Calculated properties

Formula  Space group  Case  Functional  Remark  Defect formation energy [eV]
Ga$_{4}$In$_{4}$SSe$_{7}$  #1  neutral point defect V$_{\mathrm{Se}}$ (site 7 of 7), 32-atom cell, from the pure elements  rVV10  doubtful: it relaxed to a cell whose proportions differ from the given one's by over 8%  1.91